DFT results

cubic W2HfO8, O vacancy, site 4a at 0.48 0.48 0.48 by r2SCAN with HSE06 band edges (remark: further charges may be stable) => luminescence band width at room temperature for capture of a hole by the defect with charge +1 0.82 eV
wurtz-stannite SnCdLi2S4, Li vacancy by r2SCAN with HSE06 band edges (remark: further charges may be stable) => FWHM at room temperature of the luminescence from electron capture by a centre of charge 0 0.44 eV